DFT results

Calculations on ScCuZn3 (P2_1/m) with r²SCAN yield a unscreened plasma energy of free electrons of 4.49 eV, a least unscreened plasma energy over polarisations of 4.17 eV, a lowest plasmon of 12.62 eV, a plasmonic quality −ε1/ε2 at 633 nm of 0.34, a sunlight absorbed by an opaque piece of 35 % and a daylight through a 10 nm film of 24 %.

With r²SCAN, we obtain for Ca6InO8 (Fm-3m) a unscreened plasma energy of free electrons of 0.79 eV, a lowest plasmon of 0.67 eV, a width of clear window above plasmon of 0.00 eV, a sunlight absorbed by an opaque piece of 90 %, a daylight through a 10 nm film of 85 % and a mean interband ε2 from 800 to 2500 nm of 1.1.